tetragonal MoSi$_2$ (molybdenum disilicide) (I4/mmm), Ir interstitial migration; PBEsol on r2SCAN geometries (remark: not checked against measurements); E$_m$ in the (001) plane 3.21 eV; upper limit on the migration energy for diffusion in all three dimensions 3.67 eV